Relaxed structures from a DFT study of La on Zr's site next to interstitial H in HfZrO4 (Pc)

They can include metastable forms and reference structures, such as a clean host or a free molecule. Learned potentials proposed many of the starting structures, and made any amorphous part.

A periodic cell (HHf24LaO96Zr23), relaxed in HSE06:
145
Lattice="-5.2703 -10.0914 5.0721 -5.2277 5.0457 -10.1443 5.2845 -5.0457 -10.1443" pbc="T T T"
Zr -0.109 -1.183 -17.741
O -1.343 -4.851 -16.482
O -1.358 0.182 -16.474
O -0.666 -2.181 -15.924
O -3.372 -7.861 -15.67
Hf -2.399 -6.2 -15.173
Hf 0.213 -3.869 -15.215
Hf -2.41 -1.173 -15.213
O -3.799 -0.188 -13.955
O -1.174 0.187 -13.952
O -3.798 -5.224 -13.932
O -1.161 -4.859 -13.943
O -1.889 -7.195 -13.36
O -4.518 -2.871 -13.392
O 0.712 -2.877 -13.4
O -1.9 -2.173 -13.4
O -4.57 -7.961 -13.284
Zr -2.751 -8.907 -12.661
Zr -5.392 -6.233 -12.656
Zr -0.122 -6.225 -12.66
Zr -2.745 -3.862 -12.664
Zr 2.459 -3.849 -12.668
Zr -0.131 -1.174 -12.677
Zr -2.749 1.176 -12.672
O -3.995 -10.293 -11.391
O -1.373 -9.909 -11.378
O -4.002 -5.244 -11.395
O 1.249 -5.225 -11.399
O -1.375 -4.854 -11.398
O 3.869 -4.836 -11.413
O -4.002 -0.198 -11.407
O -1.379 0.16 -11.411
O -5.961 -7.253 -10.871
O -3.308 -2.867 -10.859
O 1.922 -2.858 -10.85
O -5.949 -2.189 -10.894
O -0.69 -2.186 -10.851
O -3.307 2.173 -10.851
O -3.301 -7.919 -10.821
O -0.679 -7.217 -10.842
Hf -5.056 -8.931 -10.162
Hf 0.203 -8.905 -10.153
Hf -5.037 -3.876 -10.15
Hf -5.05 1.198 -10.168
Hf -2.437 -11.273 -10.133
Hf -2.422 -6.219 -10.13
Hf 2.834 -6.21 -10.142
Hf 0.194 -3.874 -10.135
Hf -2.43 -1.176 -10.15
O -3.834 -10.285 -8.878
O -1.231 -9.844 -8.874
O -3.759 -5.214 -8.867
O 1.446 -5.228 -8.876
O -6.305 -5.005 -8.937
O -1.166 -4.863 -8.872
O 4.06 -4.87 -8.864
O -3.825 -0.182 -8.882
O -1.192 0.174 -8.88
O -6.454 0.327 -8.911
O -7.129 -1.917 -8.424
O -1.952 -12.208 -8.282
O -4.542 -7.939 -8.346
O 0.716 -7.927 -8.326
O -7.187 -7.218 -8.304
O -1.915 -7.199 -8.3
O 3.329 -7.187 -8.303
O -4.574 -2.877 -8.328
O 0.716 -2.885 -8.323
O -1.922 -2.174 -8.336
O -4.522 2.184 -8.334
Zr -0.206 -11.095 -7.57
Zr -2.801 -8.891 -7.613
Zr 2.499 -8.902 -7.617
Zr -5.35 -6.274 -7.567
Zr -0.13 -6.223 -7.601
Zr -2.764 -3.864 -7.6
Zr 2.494 -3.872 -7.597
La -7.871 -3.806 -7.556
Zr -0.142 -1.207 -7.628
Zr -5.397 -1.127 -7.642
Zr -2.78 1.18 -7.607
O -4.014 -10.279 -6.34
O 1.24 -10.257 -6.324
O -1.393 -9.864 -6.323
O -9.332 -5.275 -6.254
O -3.968 -5.239 -6.331
O 1.245 -5.233 -6.332
O -1.372 -4.844 -6.337
O -4.011 -0.183 -6.326
O -1.384 0.175 -6.348
O -6.505 -5.002 -6.209
O -6.031 -2.258 -5.875
O -0.714 -12.267 -5.817
O -3.338 -7.898 -5.794
O 1.937 -7.906 -5.779
O -5.97 -7.321 -5.784
O -0.688 -7.215 -5.77
O 1.924 -2.869 -5.781
O -3.342 -2.85 -5.78
O -0.704 -2.176 -5.787
O -3.329 2.178 -5.782
Hf -2.438 -11.277 -5.073
Hf -5.061 -8.944 -5.056
Hf -2.429 -6.213 -5.078
Hf -5.059 -3.892 -5.062
Hf 0.19 -3.867 -5.068
Hf -2.45 -1.173 -5.066
Hf 0.174 -13.956 -5.012
Hf 0.203 -8.891 -5.039
Hf -7.696 -6.251 -5.028
O -3.815 -10.284 -3.82
O -1.197 -9.908 -3.805
O -9.078 -5.236 -3.766
O -3.824 -5.229 -3.808
O -6.454 -4.851 -3.75
O -1.207 -4.855 -3.82
O -3.835 -0.185 -3.802
O -1.216 0.26 -3.801
O -1.93 -12.274 -3.279
O -1.926 -7.213 -3.261
O -4.552 -2.861 -3.264
O -1.925 -2.145 -3.265
O -4.551 -7.934 -3.229
O -7.172 -7.229 -3.242
O 0.682 -2.907 -3.224
Zr -2.762 -8.915 -2.543
Zr -5.412 -6.229 -2.513
Zr -0.15 -6.214 -2.544
Zr -2.782 -3.845 -2.549
Zr -0.14 -1.177 -2.534
O -4.017 -10.291 -1.33
O -1.414 -9.906 -1.261
O -4.03 -5.21 -1.278
O -1.387 -4.837 -1.3
O -3.355 -7.913 -0.663
O -5.986 -7.243 -0.718
O -3.348 -2.852 -0.721
O -0.737 -2.182 -0.712
Hf -5.095 -8.99 -0.122
Hf -2.44 -6.173 -0.054
Hf -2.451 -11.284 0.019
O -3.957 -10.354 1.179
O -3.893 -5.243 1.257
O -4.777 -7.902 1.811
H -5.482 -8.452 2.177

A periodic cell (HHf24LaO96Zr23, charge -2), relaxed in HSE06:
145
Lattice="-5.2703 -10.0914 5.0721 -5.2277 5.0457 -10.1443 5.2845 -5.0457 -10.1443" pbc="T T T"
Zr -0.118 -1.183 -17.75
O -1.379 -4.846 -16.468
O -1.37 0.161 -16.475
O -0.677 -2.192 -15.926
Hf -2.436 -6.191 -15.202
Hf 0.223 -3.868 -15.213
Hf -2.414 -1.175 -15.208
O -1.134 -4.868 -13.955
O -3.817 -0.189 -13.962
O -3.74 -5.194 -13.928
O -1.165 0.184 -13.946
O -4.516 -7.935 -13.425
O -1.892 -7.212 -13.396
O 0.742 -2.872 -13.4
O -1.861 -2.164 -13.408
O -4.428 -2.859 -13.269
Zr -2.755 -8.911 -12.686
Zr -5.334 -6.266 -12.65
Zr -0.097 -6.234 -12.695
Zr -2.708 -3.856 -12.667
Zr 2.516 -3.863 -12.672
Zr -0.103 -1.172 -12.676
Zr -2.765 1.154 -12.679
O -4.008 -10.289 -11.407
O -1.4 -9.896 -11.395
O -3.944 -5.251 -11.411
O 1.264 -5.23 -11.414
O -1.322 -4.855 -11.422
O 3.876 -4.861 -11.398
O -3.979 -0.218 -11.403
O -1.375 0.188 -11.407
O -6.494 -4.971 -11.3
O -3.334 -7.897 -10.905
O -5.966 -7.312 -10.862
O -0.678 -7.233 -10.902
O 1.936 -2.851 -10.871
O -0.68 -2.17 -10.864
O -3.314 2.183 -10.87
O -3.264 -2.904 -10.781
O -5.923 -2.223 -10.848
Hf -2.416 -6.214 -10.194
Hf 0.217 -3.853 -10.157
Hf -2.411 -11.27 -10.136
Hf -5.043 -8.936 -10.138
Hf 0.199 -8.904 -10.138
Hf 2.838 -6.236 -10.139
Hf -5.019 -3.917 -10.128
Hf -2.43 -1.169 -10.139
Hf -5.026 1.184 -10.125
O -3.784 -10.267 -8.879
O -1.162 -9.909 -8.863
O -3.804 -5.236 -8.895
O 1.465 -5.201 -8.907
O 4.079 -4.859 -8.871
O -1.2 -4.833 -8.922
O -3.815 -0.18 -8.871
O -6.442 0.191 -8.867
O -1.214 0.22 -8.871
O -6.438 -4.863 -8.835
O -1.911 -7.226 -8.458
O -4.537 -7.915 -8.352
O 0.77 -7.88 -8.413
O -1.908 -12.274 -8.35
O -7.176 -7.238 -8.326
O 3.337 -7.217 -8.305
O -4.542 -2.87 -8.315
O 0.699 -2.89 -8.306
O -7.163 -2.142 -8.29
O -1.905 -2.141 -8.315
O -4.542 2.165 -8.294
Zr -0.126 -6.202 -7.706
Zr -2.734 -8.883 -7.6
Zr 2.456 -8.919 -7.584
Zr -5.405 -6.244 -7.597
Zr 2.491 -3.867 -7.591
Zr -8.029 -3.833 -7.608
Zr -2.773 -3.835 -7.641
Zr -5.414 -1.176 -7.595
Zr -0.117 -1.152 -7.601
Zr -2.762 1.185 -7.591
Zr -0.139 -11.256 -7.544
O -4.026 -10.251 -6.36
O -4.027 -5.202 -6.381
O 1.221 -5.241 -6.352
O -1.373 -4.84 -6.381
O 1.196 -10.231 -6.306
O -1.449 -9.926 -6.314
O -9.264 -5.233 -6.314
O -6.655 -4.843 -6.32
O -4.025 -0.181 -6.326
O -1.404 0.177 -6.318
O -0.741 -7.31 -6.151
O -0.728 -12.302 -5.781
O -3.373 -7.861 -5.847
O -5.992 -7.229 -5.815
O -3.325 -2.861 -5.8
O 1.923 -2.882 -5.762
O -8.582 -2.846 -5.764
O -5.951 -2.168 -5.769
O -0.709 -2.199 -5.769
O -3.325 2.185 -5.77
O 1.887 -7.882 -5.747
Hf -2.396 -6.193 -5.19
Hf 0.185 -13.969 -5.083
Hf -5.082 -8.924 -5.086
Hf -7.706 -6.211 -5.077
Hf -5.066 -3.868 -5.092
Hf 0.193 -3.871 -5.077
Hf -2.431 -1.192 -5.061
Hf -2.448 -11.266 -5.036
Hf 0.097 -8.748 -4.944
O -3.921 -10.342 -3.856
O -1.4 -7.412 -3.879
O -3.807 -5.26 -3.857
O -1.071 -10.075 -3.839
O -9.086 -5.233 -3.803
O -1.247 -4.851 -3.825
O -6.457 -4.845 -3.811
O -3.809 -0.183 -3.805
O -1.205 0.153 -3.778
O -4.645 -7.819 -3.364
O -4.536 -2.889 -3.284
O -1.941 -12.284 -3.226
O -7.231 -7.186 -3.247
O 0.693 -2.892 -3.244
O -1.922 -2.189 -3.234
La -2.67 -8.735 -2.469
Zr -5.439 -6.203 -2.547
Zr -0.262 -6.212 -2.494
Zr -2.781 -3.907 -2.547
Zr -0.145 -1.196 -2.505
H -2.317 -6.443 -2.069
O -4.074 -5.182 -1.259
O -4.074 -10.322 -1.17
O -1.29 -4.685 -1.219
O -5.975 -7.245 -0.74
O -3.332 -2.85 -0.744
O -0.669 -2.124 -0.646
O -3.388 -7.907 -0.36
Hf -2.454 -11.28 0.028
Hf -2.435 -6.175 -0.042
Hf -5.1 -8.923 0.074
O -3.84 -10.299 1.32
O -3.838 -5.232 1.27
O -4.639 -7.968 1.96

A periodic cell (HHf24LaO96Zr23), relaxed in DD-r2SCAN (20.5% exact exchange):
145
Lattice="-5.2573 -10.0683 5.0593 -5.2122 5.0342 -10.1186 5.2723 -5.0342 -10.1186" pbc="T T T"
Zr -0.105 -1.18 -17.699
O -1.328 -4.834 -16.441
O -1.345 0.184 -16.435
O -0.659 -2.171 -15.871
O -3.354 -7.852 -15.614
Hf 0.214 -3.862 -15.179
Hf -2.403 -1.168 -15.177
Hf -2.392 -6.184 -15.139
O -3.795 -5.22 -13.902
O -1.165 -4.841 -13.913
O -3.796 -0.196 -13.925
O -1.177 0.194 -13.922
O 0.703 -2.882 -13.356
O -1.902 -2.157 -13.356
O -1.892 -7.165 -13.315
O -4.515 -2.877 -13.347
O -4.566 -7.955 -13.241
Zr -2.742 -8.887 -12.634
Zr -5.375 -6.218 -12.628
Zr -0.119 -6.208 -12.63
Zr -2.735 -3.855 -12.635
Zr 2.455 -3.842 -12.64
Zr -0.128 -1.17 -12.648
Zr -2.738 1.172 -12.643
O -3.975 -10.272 -11.365
O -1.36 -9.882 -11.353
O -3.982 -5.237 -11.368
O 1.256 -5.217 -11.372
O -1.362 -4.838 -11.37
O 3.869 -4.821 -11.387
O -3.981 -0.202 -11.38
O -1.365 0.165 -11.383
O -3.288 -7.905 -10.782
O -5.943 -7.234 -10.835
O -0.672 -7.194 -10.802
O -3.293 -2.865 -10.819
O 1.922 -2.856 -10.812
O -5.929 -2.179 -10.849
O -0.682 -2.176 -10.811
O -3.293 2.164 -10.813
Hf -2.429 -11.244 -10.11
Hf -5.042 -8.913 -10.14
Hf 0.202 -8.887 -10.13
Hf -2.415 -6.203 -10.106
Hf 2.827 -6.194 -10.119
Hf -5.022 -3.871 -10.129
Hf 0.194 -3.868 -10.112
Hf -2.423 -1.17 -10.127
Hf -5.035 1.193 -10.146
O -3.831 -10.269 -8.861
O -1.234 -9.816 -8.859
O 1.435 -5.223 -8.858
O -6.29 -4.994 -8.924
O -1.17 -4.845 -8.854
O -3.82 -0.187 -8.866
O -1.195 0.181 -8.862
O -6.442 0.336 -8.897
O -3.754 -5.209 -8.849
O 4.042 -4.853 -8.848
O -7.129 -1.886 -8.382
O -1.952 -12.171 -8.254
O -4.539 -7.933 -8.317
O 0.705 -7.92 -8.294
O -7.176 -7.19 -8.273
O -1.918 -7.173 -8.27
O 3.311 -7.16 -8.272
O -4.578 -2.883 -8.296
O 0.706 -2.89 -8.292
O -1.926 -2.157 -8.305
O -4.517 2.168 -8.304
Zr -0.203 -11.069 -7.557
Zr -2.792 -8.873 -7.596
Zr 2.494 -8.884 -7.6
Zr -5.333 -6.258 -7.552
Zr -0.129 -6.208 -7.585
Zr -2.755 -3.857 -7.583
Zr 2.488 -3.865 -7.581
Zr -0.14 -1.202 -7.611
Zr -5.379 -1.121 -7.624
Zr -2.769 1.177 -7.591
La -7.844 -3.793 -7.544
O -3.994 -10.26 -6.326
O 1.247 -10.241 -6.311
O -1.38 -9.837 -6.31
O -3.949 -5.231 -6.316
O 1.249 -5.226 -6.317
O -1.361 -4.83 -6.322
O -3.992 -0.186 -6.312
O -1.373 0.177 -6.335
O -9.298 -5.266 -6.241
O -6.479 -4.988 -6.197
O -0.706 -12.235 -5.793
O -3.325 -7.885 -5.767
O 1.935 -7.894 -5.752
O -5.95 -7.299 -5.757
O 1.922 -2.868 -5.754
O -3.33 -2.847 -5.754
O -6.012 -2.248 -5.848
O -0.699 -2.168 -5.762
O -3.316 2.168 -5.756
O -0.682 -7.195 -5.741
Hf -2.431 -11.249 -5.063
Hf -2.424 -6.197 -5.066
Hf -5.045 -3.884 -5.051
Hf 0.188 -3.862 -5.058
Hf -2.443 -1.168 -5.055
Hf 0.173 -13.928 -5.001
Hf -5.049 -8.927 -5.045
Hf 0.202 -8.874 -5.029
Hf -7.677 -6.232 -5.021
O -3.813 -10.269 -3.814
O -1.203 -9.879 -3.802
O -9.063 -5.233 -3.762
O -3.823 -5.226 -3.803
O -1.212 -4.837 -3.815
O -3.834 -0.192 -3.797
O -1.221 0.263 -3.799
O -6.445 -4.832 -3.749
O -1.933 -12.235 -3.263
O -4.548 -7.929 -3.21
O -7.162 -7.2 -3.226
O -1.931 -7.185 -3.24
O -4.549 -2.866 -3.246
O 0.671 -2.912 -3.207
O -1.928 -2.131 -3.248
Zr -2.755 -8.897 -2.538
Zr -5.397 -6.213 -2.512
Zr -0.149 -6.199 -2.539
Zr -2.774 -3.839 -2.545
Zr -0.139 -1.176 -2.529
O -3.999 -10.271 -1.325
O -1.401 -9.879 -1.262
O -4.012 -5.202 -1.277
O -1.376 -4.823 -1.298
O -5.967 -7.222 -0.705
O -3.337 -2.85 -0.708
O -0.732 -2.172 -0.698
O -3.341 -7.9 -0.643
Hf -5.082 -8.969 -0.12
Hf -2.436 -6.155 -0.053
Hf -2.446 -11.256 0.016
O -3.954 -10.337 1.173
O -3.893 -5.234 1.245
O -4.77 -7.891 1.812
H -5.465 -8.44 2.191

A periodic cell (HHf24LaO96Zr23, charge -2), relaxed in DD-r2SCAN (20.5% exact exchange):
145
Lattice="-5.2573 -10.0683 5.0593 -5.2122 5.0342 -10.1186 5.2723 -5.0342 -10.1186" pbc="T T T"
Zr -0.115 -1.18 -17.705
O -1.365 -4.831 -16.424
O -1.357 0.164 -16.431
O -0.672 -2.184 -15.871
Hf -2.43 -6.176 -15.164
Hf 0.223 -3.862 -15.173
Hf -2.408 -1.17 -15.168
O -3.737 -5.19 -13.894
O -1.138 -4.851 -13.92
O -3.817 -0.202 -13.925
O -1.17 0.19 -13.913
O -4.512 -7.93 -13.381
O -1.895 -7.186 -13.35
O 0.732 -2.877 -13.354
O -1.865 -2.148 -13.362
O -4.426 -2.869 -13.214
Zr -2.748 -8.893 -12.654
Zr -0.097 -6.22 -12.662
Zr -5.317 -6.251 -12.618
Zr 2.51 -3.856 -12.639
Zr -2.698 -3.85 -12.634
Zr -0.101 -1.168 -12.643
Zr -2.757 1.15 -12.646
O -3.99 -10.271 -11.376
O -1.39 -9.87 -11.364
O -3.927 -5.241 -11.381
O 1.268 -5.223 -11.384
O -1.31 -4.842 -11.392
O 3.873 -4.85 -11.368
O -3.961 -0.222 -11.371
O -1.363 0.19 -11.377
O -6.47 -4.957 -11.271
O -3.324 -7.883 -10.867
O -0.674 -7.213 -10.861
O -5.947 -7.291 -10.818
O 1.935 -2.85 -10.83
O -5.902 -2.209 -10.801
O -0.675 -2.161 -10.822
O -3.302 2.173 -10.827
O -3.25 -2.902 -10.735
Hf -2.411 -6.199 -10.168
Hf -2.406 -11.243 -10.108
Hf -5.03 -8.919 -10.111
Hf 0.196 -8.887 -10.112
Hf 2.829 -6.22 -10.112
Hf -5.007 -3.908 -10.102
Hf 0.215 -3.847 -10.131
Hf -2.423 -1.165 -10.11
Hf -5.014 1.179 -10.096
O -3.781 -10.251 -8.857
O -3.804 -5.234 -8.874
O 1.454 -5.195 -8.887
O -1.205 -4.815 -8.902
O 4.06 -4.841 -8.851
O -1.219 0.224 -8.851
O -1.166 -9.879 -8.84
O -6.43 -4.845 -8.817
O -3.814 -0.188 -8.849
O -6.435 0.199 -8.846
O 0.763 -7.872 -8.385
O -1.916 -7.199 -8.429
O -1.911 -12.236 -8.316
O -4.532 -7.909 -8.317
O -7.166 -7.211 -8.293
O 3.32 -7.19 -8.272
O -4.54 -2.876 -8.28
O 0.689 -2.895 -8.273
O -7.153 -2.123 -8.25
O -1.91 -2.126 -8.28
O -4.539 2.147 -8.259
Zr -0.127 -6.187 -7.689
Zr -2.724 -8.862 -7.576
Zr 2.449 -8.9 -7.564
Zr -5.391 -6.228 -7.578
Zr 2.486 -3.861 -7.571
Zr -8.009 -3.827 -7.591
Zr -2.766 -3.829 -7.622
Zr -5.398 -1.171 -7.574
Zr -0.116 -1.15 -7.58
Zr -2.753 1.181 -7.57
Zr -0.139 -11.231 -7.524
O -4.009 -5.195 -6.363
O -1.361 -4.827 -6.364
O -4.007 -10.233 -6.341
O 1.2 -10.212 -6.287
O -1.437 -9.901 -6.292
O -9.233 -5.225 -6.298
O 1.225 -5.236 -6.333
O -6.631 -4.828 -6.305
O -4.006 -0.186 -6.307
O -1.393 0.179 -6.3
O -0.744 -7.299 -6.139
O -0.725 -12.273 -5.754
O -3.364 -7.848 -5.815
O -5.974 -7.208 -5.787
O -3.313 -2.861 -5.771
O 1.882 -7.868 -5.715
O 1.921 -2.882 -5.731
O -8.557 -2.845 -5.737
O -5.931 -2.159 -5.738
O -0.705 -2.191 -5.738
O -3.314 2.175 -5.74
Hf -2.389 -6.177 -5.178
Hf 0.183 -13.941 -5.071
Hf -5.07 -8.906 -5.072
Hf -7.687 -6.195 -5.065
Hf -5.054 -3.862 -5.079
Hf 0.191 -3.867 -5.063
Hf -2.443 -11.24 -5.021
Hf -2.427 -1.188 -5.047
Hf 0.092 -8.731 -4.931
O -1.391 -7.389 -3.873
O -3.918 -10.325 -3.848
O -1.074 -10.05 -3.831
O -3.804 -5.261 -3.846
O -9.072 -5.23 -3.796
O -6.448 -4.828 -3.804
O -1.251 -4.836 -3.817
O -3.807 -0.191 -3.797
O -1.211 0.158 -3.77
O -4.65 -7.817 -3.339
O -4.534 -2.896 -3.264
O -1.946 -12.246 -3.204
O -7.223 -7.158 -3.226
O 0.681 -2.9 -3.223
O -1.927 -2.175 -3.214
La -2.662 -8.713 -2.464
Zr -5.426 -6.187 -2.539
Zr -0.256 -6.196 -2.486
Zr -2.775 -3.899 -2.538
Zr -0.145 -1.195 -2.498
H -2.315 -6.436 -2.053
O -4.061 -5.174 -1.251
O -4.057 -10.304 -1.166
O -1.284 -4.674 -1.217
O -5.956 -7.226 -0.723
O -3.322 -2.848 -0.729
O -0.665 -2.117 -0.628
O -3.371 -7.901 -0.335
Hf -2.45 -11.252 0.027
Hf -2.433 -6.161 -0.037
Hf -5.089 -8.908 0.074
O -3.842 -10.287 1.314
O -3.839 -5.229 1.268
O -4.64 -7.963 1.967

A periodic cell (HHf24LaO96Zr23), relaxed in r2SCAN:
145
Lattice="-5.2808 -10.1022 5.078 -5.2348 5.0511 -10.1561 5.2962 -5.0511 -10.1561" pbc="T T T"
Zr -0.104 -1.185 -17.767
O -1.335 -4.849 -16.499
O -1.353 0.185 -16.493
O -0.661 -2.181 -15.927
O -3.368 -7.875 -15.67
Hf -2.4 -6.204 -15.196
Hf 0.217 -3.876 -15.238
Hf -2.411 -1.172 -15.236
O -3.807 -5.241 -13.952
O -1.165 -4.855 -13.964
O -3.807 -0.199 -13.976
O -1.178 0.198 -13.974
O -1.903 -7.188 -13.364
O -4.538 -2.889 -13.397
O 0.703 -2.894 -13.406
O -1.914 -2.162 -13.406
O -4.589 -7.983 -13.292
Zr -2.752 -8.917 -12.683
Zr -5.398 -6.239 -12.676
Zr -0.118 -6.229 -12.679
Zr -2.746 -3.868 -12.684
Zr 2.468 -3.854 -12.689
Zr -0.127 -1.173 -12.698
Zr -2.749 1.176 -12.693
O -3.995 -10.308 -11.405
O -1.369 -9.914 -11.391
O -4.003 -5.256 -11.406
O 1.258 -5.235 -11.41
O -1.371 -4.854 -11.409
O 3.882 -4.838 -11.425
O -4.001 -0.203 -11.42
O -1.374 0.166 -11.423
O -5.969 -7.261 -10.873
O -3.308 -2.872 -10.857
O -5.955 -2.189 -10.887
O -3.308 2.175 -10.852
O -3.303 -7.929 -10.82
O -0.675 -7.221 -10.839
O 1.931 -2.863 -10.85
O -0.685 -2.186 -10.849
Hf -2.438 -11.283 -10.15
Hf -5.063 -8.943 -10.181
Hf 0.205 -8.917 -10.17
Hf 2.841 -6.214 -10.159
Hf -5.044 -3.883 -10.168
Hf 0.196 -3.881 -10.152
Hf -2.432 -1.175 -10.167
Hf -5.056 1.196 -10.186
Hf -2.425 -6.224 -10.146
O -6.315 -5.009 -8.957
O -3.844 -10.307 -8.894
O -1.236 -9.844 -8.892
O -3.767 -5.229 -8.88
O 1.447 -5.243 -8.891
O -1.171 -4.858 -8.887
O 4.066 -4.866 -8.88
O -3.832 -0.191 -8.899
O -1.196 0.185 -8.895
O -6.466 0.34 -8.929
O -7.165 -1.892 -8.413
O -1.963 -12.209 -8.286
O -4.563 -7.962 -8.349
O 0.706 -7.948 -8.326
O -7.212 -7.211 -8.303
O -1.93 -7.194 -8.3
O 3.323 -7.183 -8.303
O -4.602 -2.895 -8.327
O 0.706 -2.902 -8.323
O -1.939 -2.162 -8.337
O -4.54 2.173 -8.335
Zr -5.402 -1.125 -7.655
Zr -0.202 -11.103 -7.588
Zr -2.804 -8.903 -7.628
Zr 2.507 -8.915 -7.631
Zr -5.354 -6.279 -7.581
Zr -0.128 -6.229 -7.616
Zr -2.766 -3.869 -7.614
Zr 2.501 -3.878 -7.611
La -7.879 -3.807 -7.572
Zr -0.14 -1.206 -7.642
Zr -2.781 1.18 -7.621
O -1.381 0.178 -6.354
O -4.014 -10.296 -6.347
O 1.251 -10.276 -6.329
O -1.388 -9.869 -6.33
O -9.341 -5.282 -6.263
O -3.969 -5.248 -6.336
O 1.252 -5.244 -6.338
O -1.37 -4.846 -6.342
O -4.013 -0.188 -6.332
O -6.511 -5.004 -6.217
O -6.037 -2.258 -5.866
O -0.71 -12.28 -5.813
O -3.34 -7.909 -5.787
O 1.944 -7.918 -5.771
O -5.976 -7.326 -5.775
O -0.685 -7.222 -5.76
O -3.345 -2.853 -5.773
O 1.931 -2.875 -5.773
O -0.702 -2.178 -5.781
O -3.331 2.178 -5.775
Hf -2.44 -11.288 -5.085
Hf -5.069 -8.958 -5.067
Hf -2.433 -6.219 -5.088
Hf -5.066 -3.897 -5.072
Hf 0.19 -3.875 -5.079
Hf -2.452 -1.173 -5.076
Hf 0.175 -13.975 -5.023
Hf 0.205 -8.904 -5.05
Hf -7.709 -6.255 -5.04
O -3.826 -10.307 -3.829
O -1.204 -9.91 -3.816
O -9.098 -5.252 -3.776
O -3.835 -5.246 -3.817
O -1.213 -4.851 -3.829
O -6.468 -4.845 -3.761
O -3.845 -0.195 -3.811
O -1.221 0.268 -3.81
O -1.946 -12.274 -3.276
O -1.943 -7.207 -3.253
O -4.573 -2.877 -3.258
O -1.94 -2.136 -3.261
O -4.571 -7.957 -3.224
O -7.197 -7.223 -3.239
O 0.671 -2.924 -3.22
Zr -2.766 -8.928 -2.552
Zr -0.149 -6.219 -2.552
Zr -2.785 -3.852 -2.557
Zr -5.419 -6.234 -2.523
Zr -0.138 -1.179 -2.542
O -4.019 -10.307 -1.328
O -1.412 -9.911 -1.263
O -4.033 -5.22 -1.278
O -1.385 -4.838 -1.299
O -5.994 -7.249 -0.707
O -3.352 -2.856 -0.709
O -0.735 -2.182 -0.698
O -3.358 -7.923 -0.645
Hf -5.103 -8.999 -0.123
Hf -2.446 -6.179 -0.055
Hf -2.456 -11.293 0.014
O -3.969 -10.374 1.176
O -3.907 -5.254 1.25
O -4.79 -7.916 1.817
H -5.491 -8.471 2.192
